| compound | space group | theory | absorption cross section per unit volume of a small sphere in water from 400 to 700 nm [μm²/μm³] | absorption cross section per unit volume of a small sphere in water from 700 to 1350 nm [μm²/μm³] |
|---|---|---|---|---|
| Pd4 Sc1 Zn3 | R-3m, #166 | DFT (r2SCAN) | 21 | 6.8 |
| ScAg3In | Cmcm | DFT (r2SCAN) | 16 | 4.8 |